Within DFT (PBEsol), Pb2ZrSnO6 (P4/mmm) (at 4 GPa) is found to have a mean electron mass of 0.27 m_e.